DFT results

Formula	Space group	System	Theory	Remark	Result
NaCuMnSe2	Cm	+1.6% biaxial strain in the (001) plane	r²SCAN	-	V/N 21.1 Å3/atom
Pb3Be2S5	C2/m	-	PBEsol	-	V/N 21.4 Å3/atom
Cu5FCl4	I4/mmm	-	r²SCAN	doubtful: the gap is so narrow that the bands may be inverted	hole conductivity effective mass (directional harmonic mean) 3.154 m_0
CdPt4PdSb	P4/mmm	-	PET-MAD-S 1.6 (machine-learned potential)	-	Voigt–Reuss–Hill shear modulus 54.02 GPa; Hill Young's modulus EH 146.0 GPa; second-order elastic constant C11 218.0 GPa; second-order elastic constant C12 135.9 GPa; second-order elastic constant C13 139.1 GPa; second-order elastic constant C33 211.3 GPa
LiBi4Sb3O14	C2/c	-	HSE06	-	calculated energy gap 3.57 eV
La2Y3ScO9	P3m1	-	MS1	-	calculated energy gap 3.76 eV
BaCaMn4P4	Pm	-	HSE06	-	net magnetic moment μ 1.39 μB/atom
Ta3SBr7	Cm	-1.5% uniaxial strain along [010]	r2SCAN+D3(BJ)	-	longest Ta bond length in the first coordination shell 2.844 angstrom; ⟨ε⊥⟩ 0.349 %
Nd2MnReSn2	P-4m2	-	PET-OMat-S (machine-learned potential)	-	second-order elastic constant C44 16.16 GPa; Poisson's ratio (Voigt–Reuss–Hill average) 0.324; longitudinal sound speed in the polycrystalline material 3.651 km s⁻¹; isotropic aggregate VS 1.862 km s⁻¹; Debye temperature from elastic constants 214.5 K
Hf2PtS2Se4	Cm	-1% uniaxial strain along [001]	r2SCAN+D3(BJ)	-	longest Se bond length in the first coordination shell 2.712 angstrom; ⟨ε⊥⟩ 0.334 %
Sc6Zn6In2Sn	C2/m	-	PBEsol	-	DOS within ~0.4 eV of EF 0.803 states/eV per atom
B2AsP	P-4m2	-	GFN1-xTB (tight binding)	-	incompressibility 160 GPa